Computed values

CdGeN$_2$ (space group R3m, No. 160) by DFT (LDA) (remark: doubtful: it includes the strain energy of another functional's geometry) -> E$_f$ -0.06 eV atom⁻¹
CuAcOTe (space group P4/nmm, No. 129) by SevenNet-0 (machine-learned potential) -> E$_f$ -1.88 eV atom⁻¹
PbSc2GeO6 (space group R3) by DFT-PBEsol -> E$_f$ -2.47 eV atom⁻¹
AuIn2 (space group I4/mcm) by DFT-HSE06 -> E$_f$ -0.18 eV atom⁻¹ [expt.: AuIn2 (Fm-3m): formation enthalpy = -18 kcal/mol, or -0.26 eV/atom (298.15 K)]
LaSO (space group Cmce, No. 64) by DFT-r2SCAN -> E$_f$ -2.92 eV atom⁻¹
NaBrCl$_2$ (space group P6$_3$/mmc, No. 194) by DFT (LDA) -> E$_f$ -1.16 eV atom⁻¹
InB4PSb2As2 (space group P1) by r2SCAN+rVV10 -> E$_f$ 0.16 eV atom⁻¹
Cd$_2$Si$_2$PSb$_2$As (space group C2, No. 5) by SG4 -> E$_f$ 0.04 eV atom⁻¹
CaAu2AgZn2 (space group P-3m1) by rSCAN (remark: doubtful: it includes the strain energy of another functional's geometry) -> E$_f$ -0.44 eV atom⁻¹
Li$_2$TeI$_3$Br$_3$ (space group Cm, No. 8) by r2SCAN+D3(BJ) -> E$_f$ -1.07 eV atom⁻¹
WGe$_2$ (space group I4/mmm, No. 139) by PET-OMAD-S (machine-learned potential) -> E$_f$ -0.03 eV atom⁻¹
Mg$_3$GeC$_2$N$_6$ (space group C2/m, No. 12) by DFT-PBEsol (remark: doubtful: it relaxed to a cell whose proportions differ from the given one's by over 8%) -> E$_f$ -0.42 eV atom⁻¹
Sn2PtS6 (space group P-31m) by rev-vdW-DF2 -> E$_f$ -0.53 eV atom⁻¹
VNbGe4 (space group #12) by optB88-vdW (remark: doubtful: it includes the strain energy of another functional's geometry) -> E$_f$ -0.12 eV atom⁻¹
AuH$_4$WNS$_4$ (space group I$\bar{4}$, No. 82) by rVV10 -> E$_f$ -0.42 eV atom⁻¹
B$_5$N$_3$PAs (space group Imm2, No. 44) by DFT-PBEsol -> E$_f$ -0.39 eV atom⁻¹